First-principles data

LDA run on InZnLa in P63mc, Ge substitutional on In, 1 in 8 finished: DOS near EF (about ±0.4 eV) = 0.437 states/eV per atom